DFT results

- TiN(111)/HfO$_{2}$(001)/TiN(111) heterostructure with HfO$_{2}$ in the monoclinic phase, interstitial H (0.9 Å outside the electrode's outer plane; nearest its centre are H at 0.0 Å, Ti at 1.9 Å and Ti at 2.0 Å) in a stack: PBEsol on r2SCAN geometries (remark: atoms' shifts narrowly missed their lab check; one small model of the interface) mean defect-induced chemical shift of the nitrogen 1s binding energy (initial state, 2 atoms at 2.7 Å from the defect centre) 0.02 eV, initial-state shift in the 4f binding energy of one hafnium atom caused by the defect centered 2.7 Å away 0.14 eV, initial-state shift in the 1s binding energy of one oxygen atom caused by the defect centered 3.0 Å away -0.02 eV, initial-state shift in the 1s binding energy of one oxygen atom caused by the defect centered 3.2 Å away 0.02 eV, initial-state shift in the 2p binding energy of one titanium atom caused by the defect centered 3.2 Å away 0.02 eV, initial-state shift in the 2p binding energy of one titanium atom caused by the defect centered 3.4 Å away 0.00 eV
- hydrolytic cleavage of the silicon–oxygen bond of the SiO$_{2}$ model compound Si(OH)$_{3}$-OSi(OH)$_{3}$ by H$_{3}$O⁺ in aqueous acid, 6 extra explicit H2O, [etchant] = 1 M, associative alternative to the lowest pathway found: LC-ωPBE-D3(BJ)/SMD//B3LYP-D4 (remark: this method missed its lab check; probably too high, as the hydronium must stay beside the bond) Gibbs free energy of activation ΔG‡ at 25 °C for the greatest climb from the reactants or any previously reached minimum 83.7 kJ mol⁻¹